Calculated properties

Task: estimate the SevenNet-l3i5 (machine-learned potential) result for monoclinic Sc5Al2P7 (C2/m).
Answer: volume 18.1 Å³/atom

Q: What does SevenNet-0 (machine-learned potential) give for TiTaC2 (R-3m) (+0.8% uniaxial strain along [1-100])?
A: The energy difference ΔE with respect to the unstrained lattice is 0.650 meV per atom and the σ_uniaxial (tensile > 0) is 2.408 GPa.